DFT results

Compound; Case; Method; Monoclinic angle β [degrees]; Cell volume normalised by the number of cation sites [Å3]
(Ga, P) co-doped monoclinic Hf0.5Zr0.5O2 (P21/c) with 3.12% Ga and 3.12% P on the cation sites; fully relaxed, single Hf15Zr15GaPO64 SQS; r2SCAN+rVV10; 99.6; 34.74